First-principles data

β-carborundum, B_i, charge +1; r²SCAN; radial distance R of the 3 nearest C atoms from B: 1.70 Å; radial force constant kr between B and each of its 3 nearest C neighbours: 6.1 eV/Å²; radial distance R of the 3 nearest Si atoms from B: 1.98 Å; radial force constant kr between B and each of its 3 nearest Si neighbours: 10.3 eV/Å²